Computed values

Ta8Co2AlGa (space group P422), -1% biaxial strain in the (001) plane
functional: DFT (r2SCAN)
out-of-plane strain ε⊥ for the (001) orientation: 0.604 %

ordered Ga0.4Al0.6As0.2Sb0.8 (space group Cm)
functional: DFT (r2SCAN)
mean atomic volume: 27.9 Å^3/atom